| Formula | Space group | System | Theory | Result |
|---|---|---|---|---|
| famatinite In0.25Ga0.75As | - | - | r2SCAN+rVV10 | donor level depth E_C − E_D (hydrogenic model) 3.0 meV; donor Bohr radius 170.1 Å; static dielectric constant for point-charge screening 14.1 |
| BeRb2Se2 (011) surface | Ibam, #72 | - | r2SCAN+rVV10 | γ_surf 0.3 J/m² |
| K2CuVTe4 | Fddd | temperature: 300, carriers: electrons, doping: 19 | AMSET in r2SCAN with spin-orbit coupling | AMSET-calculated electron mobility μ_e at room temperature 8 cm2/V·s; S (AMSET, n_e = 10¹⁹ cm⁻³, T = 300 K) -408 μV/K; (S²σ)_max (n-type, T = 300 K, AMSET) 19.1 μW/(cm K²) |
| Hf2N6Sr5 | C2/m, #12 | - | HSE06 | computed smallest direct band-gap energy E_g,dir 2.51 eV; computed E_g^SOC 2.21 eV |